First-principles data

4H-SiC, defect pair of a Si vacancy defect and the H interstitial, 4H polytype, charge 0, spin 3/2, on the hexagonal site of Si, about C3v symmetry, nucleus: C with 4 Si at 1.88 to 1.89 Å, 2.91 Å from the atom with the most spin, mean of 6 alike by hybrid DFT (HSE06) (remark: a state with opposed spins is lower; not HSE06's ground state) -> ¹³C hyperfine tensor eigenvalue with the smallest absolute value 4.53 MHz, A(¹³C) principal value (second largest in magnitude) 4.65 MHz, largest-magnitude principal value of the ¹³C hyperfine tensor 9.57 MHz, core spin-polarisation contribution to the ¹³C Fermi contact term -1.62 MHz
substitutional Cl at the Ti site 1.3 Å below the Al-terminated Al$_3$Ti(110) surface, Cl moves off-site on relaxation by BEEF-vdW on rescaled rev-vdW-DF2 geometries (remark: the same calculation in rev-vdW-DF2 missed its lab check on pure metals; metastable, as the impurity lies lower away from the site) -> formation energy of substitutional Cl on the Ti site relative to HCl(g) − 1/2 H$_2$(g) and Ti(s) 1.69 eV, energy of the impurity at this site relative to the same kind of site 4.0 Å deep (negative means more stable here) -1.62 eV
decomposition of adsorbed CHCC to adsorbed CHC and adsorbed atomic carbon on the Mo(111) surface by r2SCAN+rVV10//rev-vdW-DF2 (remark: not checked against measurements) -> Δ$_r$E for separately adsorbed species -0.22 eV
clean tungsten (110) surface, reaction BCl3 → BCl2* + Cl* (dissociative adsorption), 1.13 nm² surface cell by transition-state theory on r2SCAN+rVV10 (remark: this method missed its lab check on barriers) -> log₁₀ of the first-order rate constant for reaction from the adsorbed state, in s⁻¹, at 100 °C 11.7, log₁₀ of the first-order rate constant for reaction from the adsorbed state, in s⁻¹, at 200 °C 12.1
oxygen-deficient Zn-doped rutile TiO$_2$ (1 Ti-site Zn and 1 O vacancy in 8 f.u.), lowest-energy configuration found, relaxed to zero stress, space group Cm by r2SCAN+rVV10 (remark: not checked against measurements) -> O contribution to the valence band maximum 0.97, fractional contribution of titanium to the conduction band edge 0.94, fractional contribution of oxygen to the conduction band edge 0.06
additional Bi atom in F-doped silica glass (SiOF) with 7% F, net charge +1, Fermi energy at midgap, cell average over ground-state sites by r2SCAN+rVV10 on r2SCAN geometries (remark: not checked against measurements; the glass is a bond-switching model) -> insertion energy relative to bulk Bi 2.42 eV, incorporation energy relative to an isolated Bi atom -0.12 eV
aqueous conversion of [Mn(C2H3N3)(H2O)5]²⁺ (octahedral, sextet, ligand bound by 1 ring N, protonated at ring N) to [Mn(C2H3N3)(H2O)6]²⁺ (pentagonal bipyramidal, sextet, ligand bound by 1 ring N, protonated at ring N), balanced by liquid water; ligand, in any protonation state: 1,2,4-triazole by ωB97M-V/SMD//B3LYP-D4 with no outer waters (remark: not checked against measurements) -> ΔG° at 25 °C 22.6 kJ mol⁻¹
cubic TaC [Fm$\bar{3}$m], [100] tensile deformation with full transverse and shear relaxation by RPBE (remark: the same calculation in r2SCAN missed its lab check; in r2SCAN an instability sets in before the peak) -> theoretical tensile strength, taken at the first true-stress peak 38.8 GPa
W native oxide, modeled as a-WO$_3$ with 4.1 OH/nm², tetrakis(dimethylamido)hafnium adsorbed on a full inhibitor layer of acetic acid (bound by AcOH + OH* → C2H3O2* + H2O; 3.4 per nm²), 1.46 nm² supercell by rev-vdW-DF2//r2SCAN+rVV10 (remark: not checked against measurements; may be too low, as electrons probably enter the slab's coarsely sampled conduction band; one patch of a glass that a learned potential made) -> molecular E$_{ads}$, negative for exothermic adsorption -1.37 eV
gaseous CHF=CF⁻, singlet, anion of: 1,2-difluorovinyl radical by ωB97X-D3(BJ) -> lowest Hirshfeld partial charge on any F atom -0.21 e, Hirshfeld charge of the most positive fluorine atom -0.19 e, charge from Hirshfeld population analysis on the C atom with no H attached -0.41 e, Hirshfeld charge summed over the atoms of the CH moiety -0.18 e
clean (111) surface of copper, reaction [C8H17S]* + Ru(tmm)(CO)3 → [C8H17S]Ru(tmm)(CO)2* + CO (Ru(tmm)(CO)3 = tricarbonyl(trimethylenemethane)ruthenium) at a full inhibitor layer of 1-octanethiol (bound by OctSH → C8H17S* + ½ H2; 6.1 per nm²), less one molecule per cell,, 1.48 nm² supercell by rev-vdW-DF2//r2SCAN+rVV10 (remark: not checked against measurements; a structure isn't fully relaxed; from a constrained structure, not a true saddle; other bonds change too) -> E$_{TS}$ − E(separated reactants) 2.98 eV, activation energy E$_a$ referenced to the adsorbed state 3.48 eV
interstitial H near the interface of SiO$_2$ on Si$_{0.75}$Ge$_{0.25}$(110) strained to Si, 5.2 Å inside a-SiO$_2$ from interface 2, coordinated by 1 O (q = +1) or 1 Si (q = -1) by DFT (r2SCAN) (remark: one site in one model; a metastable level in HSE06; its depth differs with its charge; the same calculation in HSE06 missed its lab check) -> ε(0/-1) − E$_{VBM}$, Si$_{0.75}$Ge$_{0.25}$ 0.08 eV
orthorhombic HfO$_2$ [Pca2$_1$], defect pair of a Hf vacancy defect and the H interstitial, lowest-energy configuration for each charge state by hybrid DFT (HSE06) (remark: not checked against measurements) -> defect relaxation volume in charge state -3 at E$_F$ = E$_{VBM}$ 7.5 Å^3, relaxation volume for q = -3, E$_F$ at the CBM 3.3 Å^3, formation energy shift per percent of tensile biaxial (001) strain, q = -3, at E$_F$ = E$_V$ -89 meV/%, formation energy strain slope, uniaxial tension ∥ [100], q = -3, E$_F$ − E$_{VBM}$ = 0 16 meV/%
gaseous PO(OMe)2, name: dimethoxooxophosphorus by ωB97M-V//ωB97X-D3(BJ) -> contribution of oxygen 2p atomic orbitals to the molecular orbital that loses an electron on vertical ionization 44 %, contribution of phosphorus 3p atomic orbitals to the molecular orbital that loses an electron on vertical ionization 24 %, contribution of phosphorus 3s atomic orbitals to the molecular orbital that loses an electron on vertical ionization 20 %, hole-orbital weight outside the occupied free-atom shells (vertical ionization) 6 %, r$_{rms}$ of the orbital vacated on vertical ionisation 1.6 Å
elementary step SiI* + H* → HI* + Si* on Mo$_3$Si(110) with Si termination by rev-vdW-DF2 (remark: this method missed its lab check; the path may rise further; only an estimate, as no saddle converged) -> activation barrier with respect to the separately adsorbed reactants 1.36 eV
Si substituting for Ti at the coincidence interface of C54 TiSi2(001) with Ta-terminated WC-type TaN(0001), one antisite atom per 1.38 nm², matched at 7:19 surface cells, rotated by 4.2°, TaN strained by -1.2% and -1.8%, with a the shortest axis and c the longest by RPBE (remark: the same calculation in r2SCAN missed its lab check; an idealized interface, with no sites tried inside the TaN; the conductor would break within itself first) -> negative of the Rice–Wang embrittling potency for an antisite atom on the TaN fracture surface -0.65 eV
wurtzite-type Zn$_{0.67}$Mg$_{0.33}$O containing Hf at 2.08% of cation sites and charge-balancing cation vacancies at 2.08% of cation sites, fully relaxed Zn$_{30}$Mg$_{16}$HfO$_{48}$ supercell, one special quasi-random structure by DFT (r2SCAN) (remark: the same calculation in HSE06 missed its lab check) -> calculated band gap E$_g$ (counting any defect levels) 1.87 eV
normal spinel Al$_2$MgO$_4$, Cu interstitial by DD-RSH-CAM (remark: a lower state may be missing; this method missed its lab check on levels) -> FWHM at 300 K of the luminescence from hole capture by a centre of charge +1 0.86 eV
amorphous MoO$_3$ with 4.1 × 10¹⁴ OH/cm² (model of Mo native oxide), reaction Ru(chd)(CO)3 → Ru(chd)(CO)2* + CO (Ru(chd)(CO)3 = tricarbonyl(1,3-cyclohexadiene)ruthenium), surface cell area 1.46 nm², p = 10 Pa by transition-state theory on optB88-vdW//r2SCAN+rVV10 (remark: r2SCAN+rVV10 missed its lab check on sticking probabilities; an electron probably moves on adsorption; from a constrained structure, not a true saddle; one patch of a glass that a learned potential made; with estimated vibrations) -> log10 of the net rate per site in s⁻¹ at 150 °C, ignoring competing reactions 1.1, log10 of the net rate per site in s⁻¹ at 250 °C, ignoring competing reactions 0.6, log10 of the net rate per site in s⁻¹ at 350 °C, ignoring competing reactions 0.3, log10 of the net rate per site in s⁻¹ at 450 °C, ignoring competing reactions 0.0
MeSO3H adsorbed on bare Ru(0001), coverage 0.99 per nm², reacted: split into CH3SO2 (on Ru) and OH (on Ru), 1 S-O bond opened by vdW-DF2 (remark: the same calculation in r2SCAN+rVV10 missed its lab check; other products may be lower) -> ΔE$_{ads}$, reactive, from the gas phase (exothermic < 0) -2.46 eV
wurtzite GaN, Ru replacing Ga, spin state with total moment 3 μB for defect charge 0 and 4 μB for defect charge -1, metastable form of the defect at charge 0 by hybrid DFT (HSE06) (remark: a lower electronic state was found; the spin is unsure; the carrier changes its orbital on the way; such barriers missed their lab check, and real ones can be far lower) -> electron capture barrier from Marcus theory (initial charge state 0) 0.00 eV, hole capture barrier from Marcus theory (initial charge state -1) 1.03 eV
the aqueous reaction H8F2O5Si5 (SMILES F[Si]1(F)O[SiH2]O[SiH2]O[SiH2]O[SiH2]O1) + H3PO4 → SiF2(OP(O)(OH)2)(OSiH2OSiH2OSiH2OSiH2OH), undissociated molecules at 1 mol/L in pure water, no explicit solvent by ωB97M-V/C-PCM//B3LYP-D4 (remark: checked against only a few measurements) -> Δ$_r$G(25 °C) 44.5 kJ mol⁻¹
cubic C [Fd$\bar{3}$m], F interstitial, neutral charge state, 1 unpaired electron, defect concentration 1 × 10²⁰ cm⁻³ by r2SCAN + T-matrix and Boltzmann transport (remark: this method missed its lab check; leaves out scattering by the defect's spin or reorientation; rough, as an atom is too loosely held to be harmonic) -> relative decrease in lattice thermal conductivity κ$_L$ at 300 K 65 %, added lattice thermal resistivity Δ(1/κ$_L$) at 300 K 0.78 m K/kW
the gas-phase dissociation TiCl(NH3) → TiCl + NH3 by B2GP-PLYP-D3(BJ)//ωB97X-D3(BJ) (remark: not checked against measurements; a ground state's spin is unsure) -> 0 K bond dissociation energy 1.09 eV